Calculated properties

PET-OMAD-S (machine-learned potential) gives rhombohedral Be₄CdS₅ [R3m] a lowest optical phonon at the zone centre (negative if imaginary) of 49.60 cm⁻¹.

HSE06@PBE gives orthorhombic PtRb₂S₂ [Immm] (-1.2% uniaxial strain along [100]) a calculated band gap of 2.32 eV.

PET-OMat-S (machine-learned potential) gives LaV2BiO6 [R32] a lowest optical phonon at the zone centre (negative if imaginary) of -107.7 cm⁻¹.

PET-OMat-S (machine-learned potential) predicts that tetragonal MgGeSi₂P₄ [I4̄] has a lowest optical phonon at the zone centre (negative if imaginary) of 101.7 cm⁻¹.

DFT-LDA gives orthorhombic ordered Zr₀.₂₅Ti₀.₇₅O₂ [Cmmm] (+3% shear strain between [100] and [010]) (remark: without LO-TO splitting) a highest zone-center phonon of 810 cm⁻¹.

r2SCAN+SOC predicts that orthorhombic NbYSi₂ [Pmc2₁] (remark: doubtful: it includes the strain energy of another functional's geometry) has a formation energy of -0.65 eV per atom.

r²SCAN predicts that tetragonal InSc₂YN₄ [I4/mmm] (+6.75% shear strain between [110] and [001]) has a mean distance to the nearest neighbour of 2.304 Å, a shortest distance from In to its first shell of neighbours of 2.307 Å and a longest distance from In to its first shell of neighbours of 2.337 Å.

GGA-PBEsol predicts that NiAs-type MgTe (-2% biaxial strain in the (10-10) plane) (remark: without LO-TO splitting) has a highest zone-center phonon of 318 cm⁻¹.